formula & symmetry & system & method & remark & result \\
\hline
plutonium palladium silicide PuPd$_2$Si$_2$ & I4/mmm & (1 0 0)-oriented surface, 6.1 Å film & PBEsol & not the ground state & work function Φ 4.03 eV \\
Li2SiO3 & Cmc21 & (110) surface, 9.3 Å film & rigid-ion Morse (force field) & - & surface energy per unit area 0.99 J/m² \\
Mn-Ag-Al compound Mn$_2$AgAl$_3$ & P4/mmm & neutral antisite Ag on the Al sublattice (next to 4 Ag, 4 Al and 4 Mn), 24-atom cell & r2SCAN & - & average outward movement of the atoms coordinating the defect site 0.031 angstrom; maximum host-atom displacement 0.058 angstrom \\
Al-Co-Ni-Cu compound AlCoNiCu & Pmmm & - & r2SCAN & - & mean density of states in a window of roughly ±0.4 eV centred on E$_F$ 0.630 states/eV per atom; DOS spin polarization near E$_F$ -52.02 %; maximum site-projected spin moment 1.147 μB \\